Task: estimate the r2SCAN+U result for CoAlW2O8 (cobalt aluminum tungsten oxide) (space group P-1).
Answer: elastic tensor component C24 5.8 GPa, elastic tensor component C25 -16.4 GPa, elastic tensor component C26 -10.7 GPa, elastic tensor component C34 -4.0 GPa, elastic tensor component C35 -16.7 GPa and elastic tensor component C36 -1.9 GPa

Q: What does HSE06 give for Rb2CaCdCl6 (rubidium calcium cadmium chloride) (space group Fm-3m)?
A: The calculated energy band gap is 5.69 eV.

Q: What does r2SCAN+U give for LiSr3MoO6 (lithium strontium molybdenum oxide) (space group C2/c)?
A: The bulk-to-shear modulus ratio is 2.04, the speed of longitudinal sound waves is 5.81 km s⁻¹, the transverse sound velocity is 3.16 km s⁻¹, the Debye velocity is 3.53 km s⁻¹, the Debye temperature (Θ_D) is 437 K and the lower limit of lattice thermal conductivity is 1.2 W/m·K.

Task: estimate the r2SCAN result for intermetallic LaIr2Zn9 (space group I41/amd).
Answer: interband part of Im ε(ω) at a photon energy of 0.5 eV 93, interband part of Im ε(ω) at a photon energy of 0.75 eV 59, interband part of Im ε(ω) at a photon energy of 1 eV 44, interband part of Im ε(ω) at a photon energy of 1.25 eV 32, interband part of Im ε(ω) at a photon energy of 1.5 eV 28 and interband part of Im ε(ω) at a photon energy of 2 eV 18